According to r2SCAN with semicore states, a Ga atom (bonded to 5 O at 1.87 to 2.16 Å) in amorphous Ga-Zn oxide (Ga:Zn = 5:1) (defect-free, quenched sample 4) (remark: such values missed their lab check; a learned potential made the glass) has a quadrupole coupling C_Q of ⁷¹Ga of -18.2 MHz. According to LAK on r2SCAN geometries, a Ga atom (bonded to 5 O at 1.88 to 2.00 Å) (the lower in coupling of 2 such) in amorphous InGaO_x (In/Ga = 1/5) (quenched sample no. 4, free of defects) (remark: such values missed their lab check; a learned potential made the glass) has a quadrupole coupling C_Q of ⁷¹Ga of -24.0 MHz. At the HSE06 on r2SCAN geometries level, a Ga atom (bonded to 4 O; 2.94 Å from the defect) at interstitial H (charge +1; as a hydroxyl; nearest metals Ga at 2.3 Å, Zn at 2.5 Å, Zn at 2.5 Å, Ga at 2.9 Å and Ga at 3.1 Å) in amorphous GaZnO_x (Ga/Zn = 2/1) (remark: such values missed their lab check; a learned potential made the glass) shows a quadrupole coupling C_Q of ⁷¹Ga of -8.6 MHz.